First-principles data

At the HSE06 level, monoclinic Li$_2$MnNpCl$_8$ in P2/m shows a calculated least direct gap of 2.61 eV.

At the HSE06 level, CaTi2O4-type MgAl$_2$O$_4$ shows a calculated least direct gap of 7.13 eV and a calculated band gap with spin-orbit coupling of 7.13 eV.

At the HSE06 level, trigonal KInVCl$_6$ in P-31c shows a calculated least direct gap of 2.99 eV.

At the HSE06 level, rhombohedral Tl$_3$F$_4$ in R-3m shows a calculated least direct gap of 3.87 eV, a calculated band gap with spin-orbit coupling of 3.78 eV and a calculated least direct gap with spin-orbit coupling of 3.84 eV.

According to GW (G0W0@r2SCAN), Ag2BeSiSe4 in I-4 has a calculated least direct gap of 2.66 eV, a quasiparticle weight at valence top of 0.78, a quasiparticle weight at conduction bottom of 0.80, a calculated band gap with spin-orbit coupling of 2.62 eV and a calculated least direct gap with spin-orbit coupling of 2.62 eV.

According to HSE06, NaLi2TlCl6 in R3 has a calculated least direct gap of 3.59 eV, a calculated band gap with spin-orbit coupling of 3.54 eV and a calculated least direct gap with spin-orbit coupling of 3.57 eV.

At the GW (G0W0@r2SCAN) level, trigonal NiMn$_2$O$_8$ in P-3 shows a calculated least direct gap of 2.37 eV, a calculated band gap with spin-orbit coupling of 2.25 eV, a quasiparticle weight at valence top of 0.66 and a quasiparticle weight at conduction bottom of 0.65.

At the HSE06 level, triclinic CuSe$_6$Cl$_2$ in P-1 shows a calculated least direct gap of 1.42 eV.

At the HSE06 level, johachidolite CaAlB$_3$O$_7$ shows a calculated least direct gap of 7.26 eV and a calculated band gap with spin-orbit coupling of 7.26 eV.

At the HSE06 level, trirutile Ta$_2$VO$_6$ shows a calculated least direct gap of 1.59 eV and a calculated band gap with spin-orbit coupling of 1.57 eV.

At the HSE06 level, trigonal Ca$_3$N$_2$ in P-3m1 shows a calculated least direct gap of 2.95 eV and a calculated band gap with spin-orbit coupling of 2.82 eV. In the lab, Ca3N2 (α, anti-bixbyite, Ia-3) shows a band gap of 1.55 eV.

According to HSE06, rhombohedral Al$_2$(SeO$_4$)$_3$ in R-3 has a calculated least direct gap of 5.69 eV and a calculated band gap with spin-orbit coupling of 5.69 eV.